- TiLa2CaO6 (10-1) (P2_1/c), top layer O, then O and O, from the bulk band edges: HSE06 CBM depth below vacuum 1.43 eV
- cubic antiperovskite SnCa3O (100), top layer half a plane of Ca2O, then CaSn, from the bulk band edges: r2SCAN (remark: The ionisation energy lies outside the usual range, so it may be wrong) CBM depth below vacuum 1.51 eV
- AlFeMgO4 (100) (P4_122), top layer half a plane of Fe, then 2 O, from the bulk band edges: HSE06 CBM depth below vacuum 3.21 eV
- SrBa2As4 (101) (Fdd2), top layer 2 As, then Sr, from the bulk band edges: r2SCAN+rVV10 CBM depth below vacuum 3.14 eV
- beta-cadmium diphosphide (001), top layer Cd, then P, from the bulk band edges: HSE06 CBM depth below vacuum 2.87 eV
- Gd2IrO6 (P212121), (010) surface, ending in Gd over O, from the bulk band edges: HSE06 CBM depth below vacuum 3.01 eV
- ZnMg2O3 (10-11) (P-3m1), top layer half a plane of Zn, then O, from the bulk band edges: HSE06 CBM depth below vacuum 1.00 eV
- NaFe(SO4)F·2H2O (P21/m), (101) surface, ending in 2 H over 2 H, 2 O, O and NaS, from the bulk band edges: r2SCAN+U CBM depth below vacuum 1.01 eV
- ZnCu2SiTe2Se2 (001) (C2), top layer half a plane of Zn, then Te, from the bulk band edges: r2SCAN CBM depth below vacuum 4.22 eV
- Ca2ZnCrN4 (Pmn21), (110) surface, ending in Zn over N, from the bulk band edges: r2SCAN CBM depth below vacuum 2.48 eV
- SnHg2Se4 (110) (I-4), top layer half a plane of Se, then Se and HgSn, from the bulk band edges: HSE06 CBM depth below vacuum 5.32 eV
- A-gadolinium(III) oxide (10-11), top layer half a plane of O, then Gd, from the bulk band edges: HSE06 CBM depth below vacuum 1.13 eV [expt.: Gd2O3 (Ia-3): electron affinity 2.5 eV]